First-principles data

r2SCAN meta-GGA gives F solute atom at the [001] symmetric tilt Σ5 (210) grain boundary in face-centred cubic Cu (one segregated atom for every 0.86 nm² of boundary) (remark: not checked against measurements) an E(solute at its most stable site on either fracture surface) − E(solute on a substitutional site in bulk Cu) of -2.72 eV.